Computed values

amorphous InGaZnO4 (cooled at 3 K/ps), O atom (neighbours In at 2.06 Å (which has 5 O), In at 2.12 Å (5 O), In at 2.20 Å (6 O); 2.49 Å from the defect) at interstitial H (charge -1; as H on metal; nearest metals Zn at 1.7 Å, In at 1.8 Å, In at 2.8 Å, Ga at 3.3 Å and Zn at 3.5 Å); HSE06 on r2SCAN geometries (remark: such values missed their lab check; a learned potential made the glass; usually not the lowest form at this charge); C_Q(¹⁷O): 6.24 MHz; EFG asymmetry parameter η: 0.26